Computed values

r²SCAN run on orthorhombic CoZrHf (Fmmm, no. 69) finished: number of 5d electrons per hafnium atom in filled states = 3.1, occupied Hf 5d band center relative to the Fermi level = -1.86 eV, number of 4d electrons per zirconium atom in filled states = 3.1, occupied Zr 4d band center relative to the Fermi level = -1.82 eV, number of 3d electrons per cobalt atom in filled states = 7.8, occupied Co 3d band center relative to the Fermi level = -2.15 eV
r²SCAN run on tetragonal Ru5MoSc4 (P4/mmm, no. 123) finished: number of 3d electrons per scandium atom in filled states = 1.8, occupied Sc 3d band center relative to the Fermi level = -1.94 eV, number of 4d electrons per molybdenum atom in filled states = 5.0, occupied Mo 4d band center relative to the Fermi level = -3.45 eV, number of 4d electrons per ruthenium atom in filled states = 7.5, occupied Ru 4d band center relative to the Fermi level = -2.12 eV